Crystal & System & Functional & Remark & Activation energy from the adsorbed state [eV] & ΔE‡ relative to separated reactants [eV] & ΔE‡_rev (adsorbed products → TS) [eV] & Overall kinetic barrier (largest E$_{later}$ − E$_{earlier}$ over all pairs of states, counting desorption) [eV] \\
\hline
α-cristobalite SiO2(101) with 4.9 single silanols per nm² & reaction O-Sn(NMe2)3* + H2 → O-SnH(NMe2)2* + HNMe2 (co-reactant's ligand exchange; following O-H* + Sn(NMe2)4 → O-Sn(NMe2)3* + HNMe2; the grafted Sn is bonded to one O of the surface), 1.63 nm² cell & RPBE//r2SCAN+rVV10 & r2SCAN+rVV10 missed its lab check on barriers & 0.97 & 1.04 & 1.03 & 1.04 \\